mercury zinc telluride (HgZnTe₂) (R3m) (keeping the CdZnTe₂ lattice) was studied in DFT (r2SCAN), where its mean nearest-neighbour distance equals 2.713 Å and its average of the 4 shortest interatomic distances from the Hg site equals 2.807 Å. Within GFN1-xTB (tight binding), tungsten molybdenum selenide (W₃MoSe₈) (P-6m2) (remark: doubtful) is found to have a m_e* of 0.92 m_e. copper zinc tin oxide (Cu₂ZnSnO₄) (P4mm) was studied in r2SCAN+D3(BJ), where its cell parameter a equals 3.828 Å, its lattice parameter c equals 7.675 Å, its density equals 5.540 g cm⁻³, its mean nearest-neighbour distance equals 1.976 Å, its shortest Cu–X distance (X in the first shell) equals 1.932 Å and its longest Cu–neighbour distance in the first coordination sphere equals 1.945 Å. intermetallic Mn₂Fe₂PtNi₃ (Amm2) (-0.5% strain applied along the [100] axis) was studied in DFT (PBEsol), where its total magnetic moment per atom equals 1.71 μ_B/atom.